First-principles data

α-Al<sub>2</sub>O<sub>3</sub>, chlorine on the oxygen site complexed with yttrium on the aluminum site, charge +2, spin 1/2, about C1 symmetry, nucleus: Cl with 3 Al at 2.15 to 2.25 Å and 1 Y at 2.55 Å, part of the defect, 6.12 Å from the atom with the most spin by DD-PBE0 on HSE06 geometries (remark: the sign means little, as η is near 1) => ³⁵Cl nuclear quadrupole coupling constant e²qQ/h 13.9 MHz